Calculated properties

Calculations on Nb<sub>3</sub>CoAl<sub>3</sub>Ge<sub>2</sub> [P-62m] with PBEsol yield a bulk modulus of 170 GPa.
Calculations on SnPbSi2S6 [P312] with rVV10 yield a lowest optical phonon at the zone centre (negative if imaginary) of 30.56 cm⁻¹.
Calculations on Mg<sub>5</sub>CdS<sub>6</sub> [C2/m] with r2SCAN yield a formation energy of -1.53 eV/atom.
With PBEsol, we obtain for HgInGaTe<sub>4</sub> [I-4] an elastic Debye temperature of 165.1 K.